Calculated properties

1. monoclinic LiHoO2 (lithium holmium oxide) (P21/c): r2SCAN effective mass of holes at an angle of 4° to [101] 1.1 m_0, effective mass of holes in the b direction 1.2 m_0, effective mass of holes at an angle of 3° to [10−1] 21 m_0